Computed values

formula  space group  case  functional  atomic volume [Å3/atom]
HfSi8TaTi2  Pm, monoclinic  at p = 2 GPa  PET-MAD-S 1.6 (machine-learned potential)  14.5
ordered Sn0.5Si0.5O2  P2, monoclinic  -  DFT (r2SCAN)  17.3
CHfN2Nb2  P3m1, trigonal  -  PET-OMat-S (machine-learned potential)  11.5
ordered W0.5Mo0.5S1.75Se0.25  P3m1, trigonal  (0001)-plane biaxial strain: -1%  SevenNet-l3i5+D3(BJ) (machine-learned potential)  17.5